Formula & System & Method & Remark & Lowest unoccupied eigenvalue of the reacted slab, referenced to the vacuum level, with no gas-phase products present [eV] \\
\hline
(111)-oriented silicon in which every top surface atom carries one H atom & etch step (*Si)GeH3 + H2O(g) → *SiH + GeH3(OH)(g) (H2O breaking the last Ge-Si back bond), A$_{cell}$ = 1.15 nm² & HSE06-D3(BJ)//r²SCAN+rVV10 & its k-points omit Γ, so the gap may be too wide & -3.45 \\
(110)-oriented germanium in which every top surface atom carries one H atom & etch step (*Ge)(*GeH)2GeF + HF(g) + HF(g) → (*Ge)(*GeH)GeF2 + *GeH2 + HF(g) (HF breaking the Ge-Ge chain bond, with a second HF as the proton's relay), A$_{cell}$ = 1.36 nm² & r²SCAN+rVV10 & its k-points omit Γ, so the gap may be too wide & -3.23 \\
F-terminated α-cristobalite SiO$_{2}$(101) (4.9 F nm⁻²) & etch step (*O)2SiF2 + HF(g) + HF(g) → (*O)SiF3 + *OH + HF(g) (HF breaking the Si-O back bond, with a second HF as the proton's relay; once the site has reacted with 1 HF), A$_{cell}$ = 1.63 nm² & HSE06-D3(BJ)//r²SCAN+rVV10 & - & -1.99 \\
fluorinated anatase TiO2(101), with 5.2 terminal F and 5.2 bridging F per nm² & etch step *TiF2 + *O + HF(g) + HF(g) → *TiF2-F + *O-H + HF(g) (HF splitting its H-F bond over TiF2 and O, with a second HF as the proton's relay), A$_{cell}$ = 1.16 nm² & HSE06-D3(BJ)//r²SCAN+rVV10 & - & -6.45 \\